compound, symmetry, functional, remark, result, measured
Li2MnF6, R32, r2SCAN meta-GGA, the magnetic order is undecided, magnetic moment 0.11 μ_B/atom, -
Ca2Mg(PO4)2·2H2O, P-1, HSE06 hybrid DFT, -, computed minimum vertical gap between the valence and conduction bands 7.54 eV; ρ 2.94 g cm⁻³; decomposition energy ΔEd (compound minus competing phases) 0 meV per atom, "density = 2.99 g/cm³ (collinsite, single crystal, measured specific gravity, may contain some Fe)"
Tl2TeI2Cl4, I4/m, r2SCAN meta-GGA, -, E_f -0.79 eV per atom, -
TlCl, Pnma, r²SCAN+rVV10, -, bulk modulus K 23 GPa, "TlCl (cubic, Pm-3m): bulk modulus = 23.56 GPa"